DFT results

With r2SCAN meta-GGA, we obtain for the 119Sn Mössbauer spectrum of orthorhombic intermetallic La3RuSn2 (Pnma) an average isomer shift relative to CaSnO3 or SnO2 of 1.90 mm/s.
With r2SCAN meta-GGA, we obtain for the 119Sn Mössbauer spectrum of orthorhombic intermetallic Ca2Pd3Sn5 (Cmc21) an average isomer shift relative to CaSnO3 or SnO2 of 2.05 mm/s.
Calculations on the 119Sn Mössbauer spectrum of orthorhombic intermetallic La3Ru2Sn7 (Cmmm) with r2SCAN meta-GGA yield an average isomer shift relative to CaSnO3 or SnO2 of 2.03 mm/s.
Calculations on the 119Sn Mössbauer spectrum of monoclinic intermetallic AgIn6Sn3 (P21/m) with r2SCAN meta-GGA yield an average isomer shift relative to CaSnO3 or SnO2 of 2.52 mm/s.
With r2SCAN meta-GGA, we obtain for the 119Sn Mössbauer spectrum of SnWO4 (Cmmm) an average isomer shift relative to CaSnO3 or SnO2 of 0.30 mm/s.
With r2SCAN+rVV10, we obtain for the 119Sn Mössbauer spectrum of In2Sn3Bi2 (Pnnm) an average isomer shift relative to CaSnO3 or SnO2 of 2.61 mm/s.
Calculations on the 119Sn Mössbauer spectrum of Sr2NiSn3 (Fmmm) with r2SCAN meta-GGA yield an average isomer shift relative to CaSnO3 or SnO2 of 1.97 mm/s.
Calculations on the 119Sn Mössbauer spectrum of tetragonal intermetallic BaPdCuSn2 (P4/nmm) with r2SCAN meta-GGA yield an average isomer shift relative to CaSnO3 or SnO2 of 1.96 mm/s.
With r2SCAN meta-GGA, we obtain for the 119Sn Mössbauer spectrum of monoclinic intermetallic Sr3Au3Sn8 (C2/m) an average isomer shift relative to CaSnO3 or SnO2 of 2.41 mm/s.
With r2SCAN meta-GGA, we obtain for the 119Sn Mössbauer spectrum of monoclinic Sc2Nb4Sn3C3 (scandium niobium tin carbide) (C2/c) an average isomer shift relative to CaSnO3 or SnO2 of 2.03 mm/s.
Calculations on the 119Sn Mössbauer spectrum of Sr3Au2Sn3 (Cmcm) with r2SCAN meta-GGA yield an average isomer shift relative to CaSnO3 or SnO2 of 2.00 mm/s.
Calculations on the 119Sn Mössbauer spectrum of tetragonal intermetallic Ca2Pd4AgSn3 (P-4m2) with r2SCAN meta-GGA yield an average isomer shift relative to CaSnO3 or SnO2 of 1.81 mm/s.
Calculations on the 119Sn Mössbauer spectrum of orthorhombic intermetallic La2NiSn3 (Pmm2) with r2SCAN meta-GGA yield an average isomer shift relative to CaSnO3 or SnO2 of 1.87 mm/s.
Calculations on the 119Sn Mössbauer spectrum of hexagonal ScMn6Sn4Ge2 (scandium manganese tin germanide) (P6/mmm) with r2SCAN meta-GGA yield an average isomer shift relative to CaSnO3 or SnO2 of 1.94 mm/s.
Calculations on the 119Sn Mössbauer spectrum of tetragonal intermetallic SrRhPdSn2 (P4/nmm) with r2SCAN meta-GGA yield an average isomer shift relative to CaSnO3 or SnO2 of 1.79 mm/s.
With r2SCAN meta-GGA, we obtain for the 119Sn Mössbauer spectrum of orthorhombic intermetallic RhPtSn2 (Pmc21) an average isomer shift relative to CaSnO3 or SnO2 of 1.72 mm/s.